Simulation summary

Crystal & Symmetry & Case & Method & Remark & Result \\
\hline
cubic zinc(II) sulfide & - & Na_Zn, charge -1, atom: S with 3 Zn at 2.28 Å and 1 Na at 2.55 Å, 2.6 Å from the defect & PBEsol ΔSCF on r2SCAN geometries & such values missed their lab check, which had only other elements & binding-energy shift of the S 2p photoemission peak from its position in the defect-free material -0.96 eV \\
clean Ge(001)-2×1, strained by −3.0% in its plane & - & neutral In atom on Ge's site, 1.20 nm² cell & r2SCAN+rVV10 & - & bond-averaged d(In–host) for In in the surface atomic layer 2.66 Å; mean In–host bond length with In one atomic layer below the topmost layer 2.66 Å; mean nearest-neighbour In–host distance in the third atomic layer, between dimer rows 2.58 Å; average In–host bond length, fourth atomic layer, between dimer rows 2.56 Å; average In–host bond length, fourth atomic layer, beneath a dimer row 2.57 Å; average In–host bond length for In in the sixth atomic layer 2.54 Å \\
the reaction HCOOH* → CHOH* + O* on Ir(111) precovered with 7.8 Cl per nm² & - & 1.03 nm² cell & optB88-vdW//rev-vdW-DF2 & not checked against measurements; the layer rearranges into a higher form than its reference, and a lower one may exist; the search may have missed a lower arrangement of the layer & energy of reaction with all species adsorbed separately 0.83 eV \\
dissociation of adsorbed Al(C2H5)Br2 into Al(C2H5)Br* and Br* on Al-terminated ZrAl3(110) (D0₂₃ structure) & - & - & RPBE//rev-vdW-DF2 & - & Ea from the adsorbed reactant 0.02 eV; transition-state energy referenced to the vapour-phase reactant -1.07 eV \\
HI adsorbed on the (111) surface of Rh precovered with 2.5 Me-amd per nm² & - & 1.57 nm² cell, Me-amd: N,N'-dimethylacetamidinate & rev-vdW-DF2 & - & q_Bader(ads) 0.04 e; work function shift upon adsorption 0.00 eV; highest unscaled harmonic adsorbate frequency ω_max 1421 cm-1 \\
amorphous In-Ga-Zn-O (In:Ga:Zn = 3:2:1) & - & O atom (bonded to 2 In and 1 Ga; 2.75 Å from the defect) at an O vacancy (charge +2; the missing O was bonded to 1 In and 2 Ga; nearest metals Ga at 1.7 Å, In at 2.4 Å, Ga at 2.9 Å, Ga at 3.0 Å and In at 3.4 Å) & DFT-r2SCAN & such values missed their lab check; a learned potential made the glass; includes a lasting rearrangement of the glass; the sign means little, as η is near 1 & ¹⁷O quadrupole coupling C_Q (eQV_zz/h) -3.06 MHz; quadrupolar asymmetry parameter ηQ 0.99 \\
amorphous In-Ga-Zn oxide (In:Ga:Zn = 1:3:6) & - & H atom (of a hydroxyl; nearest O at 0.976 and 1.76 Å; its O has Zn at 1.95 Å (which has 3 O), Zn at 2.00 Å (4 O), Zn at 2.22 Å (5 O)) at interstitial H (charge -1; as a hydroxyl; nearest metals Zn at 2.4 Å, Ga at 2.4 Å, Zn at 2.5 Å, Zn at 2.6 Å and Ga at 2.6 Å) & HSE06 on r2SCAN geometries & such values missed their lab check, which had only other elements; a learned potential made the glass; metals trap two of the electrons, and in HSE06 such forms are almost never as stable as charge +1; includes a lasting rearrangement of the glass & ²H C_Q 0.252 MHz; quadrupolar asymmetry parameter ηQ 0.02 \\
reaction Ta(CH3)3Cl2* + H* → Ta(CH3)3Cl* + HCl* on Si-terminated TaSi2(10-12) precovered with 13.8 H per nm² & - & A = 1.53 nm² & RPBE//rev-vdW-DF2 & the surface itself rearranges; the layer rearranges into a higher form than its reference, and a lower one may exist & activation barrier with respect to the separately adsorbed reactants 2.22 eV \\
fluorinated m-HfO2(-111) slab with 18.3 F atoms per nm² of surface & - & C atom (bonded to 3 H and C; one of 2 alike) of intact adsorbed acetone, surface coverage 0.76 nm⁻² & PBEsol ΔSCF on r2SCAN+rVV10 geometries & its lab check passed, but had no case like this; the surface is metastable, as it has a lower form; a bond of the surface opens & C 1s core-level binding energy (CLBE, from the surface's pre-adsorption vacuum level, aligned to one measured peak) 291.57 eV \\
single Pd adatom on bare CoSi2(111), ending in a Si-Co-Si trilayer & - & - & r2SCAN+rVV10 & this method missed its lab check on barriers & adatom migration barrier for hopping in the most favourable direction 1.161 eV \\
amorphous In-Zn-O with In:Zn = 1:1 & - & O atom (bonded to 2 In and 2 Zn; 3.57 Å from the defect) at interstitial H (charge -1; as a hydroxyl; nearest metals Zn at 2.4 Å, Zn at 2.5 Å, Zn at 2.6 Å, Zn at 2.8 Å and In at 3.3 Å) & HSE06 on r2SCAN geometries & such values missed their lab check; a learned potential made the glass; it may ionize in a larger cell; metals trap two of the electrons, and in HSE06 such forms are almost never as stable as charge +1 & ¹⁷O quadrupole coupling C_Q (eQV_zz/h) 1.17 MHz \\
zincblende zinc(II) selenide & - & Ir_Zn & DD-RSH-CAM & spin-orbit coupling matters here, and is left out; less sure for a partly filled d or f shell & double donor level (2+/1+) above Ev 0.33 eV; double donor level (2+/1+) below Ec 2.75 eV; donor level (1+/0) above Ev 0.78 eV; donor level (1+/0) below Ec 2.30 eV; acceptor level (0/1−) above Ev 2.49 eV; acceptor level (0/1−) below Ec 0.59 eV \\
rutile stannic oxide & - & Hf_i, in the lowest-energy configuration along its migration path & DFT-HSE06 & not checked against measurements & relaxation volume of the defect with charge +4, electron chemical potential at the VBM 17.8 Å^3; defect relaxation volume in charge state +4 at EF = E_CBM 53.0 Å^3 \\
rutile germanium oxide & P42/mnm, #136 & Zn_Ge, charge +1, spin 3/2, about C2h symmetry, nucleus: O with 3 Ge at 1.89 to 1.90 Å, 2.62 Å from the atom with the most spin, mean of 4 alike & DFT-HSE06 & - & PAW-sphere p spin population of the atom 0.030 electrons \\
Si–N bond cleavage in Si(CH3)(OH)2-NHSiH3 (SiCN cluster model) by HF2⁻ and NH4⁺ in aqueous solution & - & associative mechanism, 3 additional explicit waters, preformed etchant complex at 1 mol/L & ωB97M-V/SMD//B3LYP-D4 & this method missed its lab check & G(reactant complex) − G(separated reactants) at 25 °C 31.4 kJ/mol; first transition-state free energy referenced to the reactants at infinite separation (silicon–fluorine bond formation, 25 °C) 60.5 kJ/mol; relative free energy ΔG of the adduct IM1 at 25 °C (separated reactants taken as zero) 49.8 kJ/mol; ΔG(separated reactants → TS2) at 25 °C (H transfer) 61.2 kJ/mol; second-intermediate free energy referenced to the free reactants (adduct, 25 °C) 13.2 kJ/mol; Gibbs energy ΔG of the post-reactive complex relative to the reactants at infinite separation (25 °C) -23.7 kJ/mol \\
carbon & Fd-3m, #227 & Sn_C-Be_C associate, charge +1, spin 1/2, about Cs symmetry, nucleus: C with 4 C at 1.50 to 1.55 Å, 1.5 Å from the atom with the most spin, mean of 2 alike & DD-PBE0 on HSE06 geometries & - & isotropic ¹³C hyperfine coupling constant -6.70 MHz; anisotropic ¹³C HFC A_aniso (A∥ = A_iso + 2A_aniso) 1.25 MHz; net spin within the atom's Voronoi cell 0.004 electrons \\
gaseous GeH2(py) & - & name: dihydrido(pyridine)germanium & G0W0@ωB97X-D3(BJ)//ωB97X-D3(BJ) & - & EB of occupied level 1 (numbered from the HOMO, degenerate levels grouped) 7.6 eV; EB of occupied level 2 (numbered from the HOMO, degenerate levels grouped) 9.9 eV; EB of occupied level 3 (numbered from the HOMO, degenerate levels grouped) 10.5 eV; EB of occupied level 4 (numbered from the HOMO, degenerate levels grouped) 11.6 eV; EB of occupied level 5 (numbered from the HOMO, degenerate levels grouped) 11.6 eV; EB of occupied level 6 (numbered from the HOMO, degenerate levels grouped) 13.9 eV \\
amorphous In-Ga oxide (In:Ga = 3:1) & - & O atom (bonded to 1 In and 2 Ga; 3.04 Å from the defect) at interstitial H (charge +1; as a hydroxyl; nearest metals Ga at 2.4 Å, In at 2.6 Å, In at 2.7 Å, In at 3.4 Å and In at 3.6 Å) & DFT-r2SCAN & not checked against measurements; a learned potential made the glass; without the cell's charged background, about 0.2 eV higher per unit of positive charge; with the core hole its sign may differ & O 1s XPS binding energy shift (initial-state approximation) referenced to the mean of all O sites in the defect-free film 0.64 eV; initial-state O 1s core-level shift (CLS) from the same atom's binding energy in the pristine structure 0.21 eV \\
C on N's site with added H near the interface of Al2O3 on GaN(0001) & - & interface 1 (Al2O3 on Ga-polar GaN(0001)), 1.5 Å into the GaN & HISS & one site in one model; a metastable level in HSE06; includes a wider rearrangement of the stack; its depth differs with its charge; the same calculation in HSE06 missed its lab check & E(+4/+3) − EV, with EV of GaN 1.02 eV; E(+3/+2) − EV, with EV of GaN 1.40 eV; E(+2/+1) − EV, with EV of GaN 0.53 eV \\
vacant O site near the interface of orthorhombic-phase HfO2(100) on amorphous Al2O3 & - & 5.8 Å inside o-HfO2 from interface #2, site with 3 Hf neighbours & HISS & one site in one model; shallow levels aren't counted & preferred charge state with EF at the top of the valence band of orthorhombic HfO2 2 e; stable charge state with the Fermi level at the CBM of orthorhombic HfO2 -2 e \\
zincblende gallium(III) phosphide & F-43m, #216 & V_P, N↑ − N↓ equivalent to 1 μB at q = -2 and 0 μB at q = -3 & DD-r2SCAN & one charge is never the lowest (negative U); the same atoms are lower as another defect; such values missed their lab check & Franck–Condon shift dFC in charge state -2, from the geometry of charge state -3 0.45 eV; SHR in charge state -2, from the geometry of charge state -3 43; accepting-mode phonon energy ħΩ for charge state -2, along the -2/-3 configuration coordinate 10 meV; Franck–Condon shift dFC in charge state -3, from the geometry of charge state -2 0.44 eV; SHR in charge state -3, from the geometry of charge state -2 29; accepting-mode phonon energy ħΩ for charge state -3, along the -2/-3 configuration coordinate 14 meV \\
bare Co(0001) & - & surface Co atom (bonded to 9 Co, and to 2 C of the adsorbate; 0.2 Å above the adsorbate-free surface's top heavy atom) beside the adsorbed product of the step ZnEt2 → ZnEt* + Et*, coverage 1.19 per nm² & r2SCAN on r2SCAN+rVV10 geometries & the product may have lower forms & Co Bader charge (ground state) 0.15 e; Bader atomic charge q(Co) in the core-hole final state, hole charge counted 0.03 e; ground-state spin moment on the cobalt atom 1.79 μ_B; local spin magnetic moment on Co in the core-hole state 0.47 μ_B \\
aqueous conversion of [TiCl(OH)2(H2O)3] (octahedral, doublet) to [TiCl(OH)2(H2O)2] (trigonal bipyramidal, doublet) & - & balanced with H2O(l) & r2SCAN-D4/SMD//B3LYP-D4 with no outer waters & not checked against measurements & standard Gibbs free energy change at 25 °C -1.3 kJ/mol \\
Si_2O≡Si• dangling bond with added SH, near the HfO2/Si(001) interface & - & depth 0.6 Å in the Si, lower (001) face against HfO2, interface 2 & DFT-HSE06 & one site in one model; shallow levels aren't counted; a lower structure may be missing; the passivant also bonds to other atoms & equilibrium charge state for any Fermi level position in the Si gap 0.00 e \\
S vacancy in the near-interface region of amorphous HfO2 on a single MoS2 layer & - & 1.5 Å into the monolayer MoS2 from interface 1, at a site bonded to 3 Mo, Fermi level at the VBM of monolayer MoS2, against orthorhombic S8 & HSE06+D3(BJ) & one site in one model; a nearby site is lower; a lower state of another sort isn't counted; a broken-symmetry spin state; not checked against measurements & ΔHf (q = -1) 5.02 eV \\
titanium trialuminide & I4/mmm, #139 & free-standing [001] nanowire (d = 0.75 nm), Al3Ti-type (D022), 24 atoms per axial period, composition Al18Ti6 & RPBE on rescaled r2SCAN geometries & not checked against measurements; partly reconstructed from the ideal cut & per-atom excess energy E_exc vs. bulk (0 K) 0.901 eV atom⁻¹; excess energy normalized by the nominal surface area at 0 K 1.68 J/m² \\
elementary step SiH3CH3* → SiH2CH3* + H* on the Si termination of Mo3Si(110) at 11.1 nm⁻² C precoverage & - & A = 1.35 nm² & RPBE//rev-vdW-DF2 & the surface itself rearranges; the layer rearranges into a lower form than its reference; the layer has a lower arrangement that the search missed; counts from the reactant's rearranged layer; may include a further rebuilding of the surface & Ea of the reverse step, with the products adsorbed apart as the reference 1.35 eV \\
InF3(01-12) slab & - & reaction In(SCH3)2* + F* → In vacancy + InF(SCH3)2(g) at a top In atom (originally bonded to 6 F), cell area 1.17 nm² & HSE06-D3(BJ)//r2SCAN+rVV10 & not checked against measurements & E_des(etch product) 4.42 eV \\
bixbyite In2O3 & Ia-3 & Si on In's site next to Zn on In's site, charge 0, C1 symmetry, local vibrational mode: the highest of 4 found about its light atoms, mainly a stretch of O-Si & DFT-r2SCAN & its lab check passed, but had no case like this; the structure may be metastable in r2SCAN & Δω_harm (²⁸Si→³⁰Si at defect Si) -12.5 cm-1; change in harmonic vibrational frequency on ¹⁸O labelling of one ¹⁶O lying 1.66 Å from the Si of the defect -16.4 cm-1 \\
RuSi & Pm-3m & dissolved Mn, rich limits set by the pure elements or spontaneous vacancies, ignoring other compounds & PBEsol on r2SCAN geometries & the same calculation in r2SCAN missed its lab check; this route is in doubt & activation energy for Ru-vacancy-mediated diffusion at equilibrium under Ru-rich conditions, referenced to the most stable site 5.88 eV; activation energy for Ru-vacancy-mediated diffusion at equilibrium under Si-rich conditions, referenced to the most stable site 4.96 eV \\
amorphous In-Zn-O with In:Zn = 1:3 & - & Zn atom (bonded to 4 O at 1.95 to 2.01 Å) (the higher in coupling of 2 such), undefected host, quenched structure no. 5 & HSE06 on r2SCAN geometries & such values missed their lab check; a learned potential made the glass & C_Q(⁶⁷Zn) 18.0 MHz \\
fluorinated m-ZrO2(-111), F areal density 18.0 × 10¹⁴ cm⁻² & - & reaction Zr* + 4 F* + 4 iPrOH(g) → Zr vacancy + Zr(OiPr)4(g) + 4 HF(g) at a top Zr atom (originally bonded to 6 F; already out on the surface, 6.4 Å from its lattice site), rebuilt surface, 1.33 nm² simulation cell & rev-vdW-DF2//r2SCAN+rVV10 & r2SCAN+rVV10 missed its lab check on which materials etch; the surface has many rebuilt forms, and lower ones may exist; the surface is metastable, as it has a lower form & total reaction energy per atom removed 3.73 eV \\